Compound & Space group & Case & Theory & Remark & Result & observed \\
\hline
TiMoCN & P-3m1 & - & PBEsol & - & stiffness matrix element C33 745.0 GPa; stiffness matrix element C44 200.2 GPa; ν (Hill average) 0.230; polycrystalline longitudinal sound velocity 9.190 km s⁻¹; v$_{t}$ (polycrystal) 5.441 km s⁻¹; elastic Debye temperature θ$_{D}$ 834.1 K & - \\
Cd1 Mg1 S1 Te1 & R3m & - & PET-OMAD-S (machine-learned potential) & - & mean atomic volume 28.3 Å^3/atom & - \\
Lu1 S4 Ta1 & C2/c & uniaxially strained by +1.5% along [001] & optB88-vdW & - & total energy per atom referenced to zero strain 0.743 meV per atom; applied uniaxial stress (σ > 0 for tension) 1.837 GPa & - \\
WV2C2 & R-3m & - & r²SCAN & - & electronic DOS in a window of about ±0.2 eV centered on the Fermi energy 0.701 states/eV per atom & - \\
Ag2 Ba1 P2 & I4/mmm & keeping the BaCu$_{2}$P$_{2}$ lattice & r²SCAN & - & lowest ω$_{opt}$(Γ) (< 0 if imaginary) 91.55 cm-1 & - \\
stannite Cu2HgSnTe4 & - & - & r²SCAN & - & ρ$_{calc}$ 6.557 g/cm3; ⟨d$_{NN}$⟩ 2.644 Å; cell parameter a 6.261 Å; lattice parameter c 12.36 Å; ⟨d⟩ from the Sn site to its 4 NNs 2.808 Å & density = 6.66 g/cm³ (tetragonal, directly measured, not X-ray), a = 6.191 Å (tetragonal) \\
Ag1 Al1 S3 Zn1 & Cm & - & rev-vdW-DF2 & - & formation enthalpy -0.85 eV atom⁻¹ & - \\
Ag2 Ca1 Ga3 & P6/mmm & - & PET-MAD-S 1.6 (machine-learned potential) & without LO-TO splitting & maximum zone-center phonon frequency (no LO-TO splitting) 218 cm-1 & - \\
Mo3 Nb1 Ta2 & P4/mmm & - & r2SCAN-L & - & formation enthalpy -0.17 eV atom⁻¹ & - \\
Cd3MgS3Se & R3m & - & r²SCAN & - & mean atomic volume 25.5 Å^3/atom & - \\
Ba4 Mg1 Te5 & R$\bar{3}$m & - & PBEsol & - & compression modulus 35 GPa & - \\
Ti3 Zn1 & Pm$\bar{3}$n & - & HISS & - & lowest ω$_{opt}$(Γ) (< 0 if imaginary) 128.9 cm-1 & - \\
Hg1 Mg1 P4 Si2 & I$\bar{4}$ & - & PBEsol & - & effective mass of electrons 0.27 m_0 & - \\
Cu1 Ga1 Hf1 & P$\bar{6}$m2 & - & PET-OMat-S (machine-learned potential) & - & shear modulus (VRH average) 73.59 GPa; polycrystalline Young's modulus (Hill) 184.4 GPa; stiffness matrix element C11 233.4 GPa; stiffness matrix element C12 78.91 GPa; stiffness matrix element C13 85.98 GPa; stiffness matrix element C33 164.5 GPa & - \\
Cu3Au-type VIr$_{3}$ & - & uniaxially strained by +1.5% along [001] & HSE06 & without LO-TO splitting & maximum zone-center phonon frequency (no LO-TO splitting) 195 cm-1 & - \\
Cd1 Cu2 Pb1 S1 Te3 & Cm & - & r²SCAN & - & lowest ω$_{opt}$(Γ) (< 0 if imaginary) 45.56 cm-1 & - \\
β-Ga$_{2}$O$_{3}$ & C2/m & uniaxially strained by -1% along [010] & HSE06 & - & theoretical electronic band gap 4.23 eV & unstrained Ga2O3 (C2/m): band gap = 4.9 eV (direct) \\
Au3 B1 Ga2 & Pmm2 & keeping the Ir$_{3}$Ga$_{2}$B lattice & r²SCAN & - & theoretical electronic band gap 0.00 eV & - \\
AgCuHgSnS4 & I-4 & - & vdW-DF2 & - & theoretical electronic band gap 0.00 eV & - \\
Hf1 S2 Se4 Sn2 & P3m1 & - & TASK & - & effective mass of electrons 0.53 m_0 & - \\
Cu1 La2 Li1 Zn4 & Amm2 & - & PBEsol & - & electronic DOS in a window of about ±0.2 eV centered on the Fermi energy 0.566 states/eV per atom; shear modulus (VRH average) 23.69 GPa; polycrystalline Young's modulus (Hill) 63.06 GPa; ν (Hill average) 0.331; polycrystalline longitudinal sound velocity 3.729 km s⁻¹; v$_{t}$ (polycrystal) 1.875 km s⁻¹ & - \\
F3 Sn1 & C2/m & - & rVV10 & - & theoretical electronic band gap 0.00 eV & - \\
Li2TaNbO4 & P-3m1 & 2 + 2 superlattice & PET-OMat-S+D3(BJ) (machine-learned potential) & - & mean atomic volume 9.4 Å^3/atom & - \\
Bi12 O20 Sn1 & I23 & - & PBEsol & without LO-TO splitting & maximum zone-center phonon frequency (no LO-TO splitting) 619 cm-1 & - \\